Simulation summary

BEEF-vdW run on SrCaAg3 (space group Cmcm) finished: DOS near E_F (about ±0.4 eV) = 0.471 states/eV per atom
r²SCAN run on RhCo2Ni3Al6 (space group P4mm), iron-on-rhodium substitution (FeRh), on 1 of 4 sublattice sites finished: DOS near E_F (about ±0.4 eV) = 0.381 states/eV per atom, spin polarization near E_F = 7.39 %, maximum site-projected spin moment = 0.710 Bohr magnetons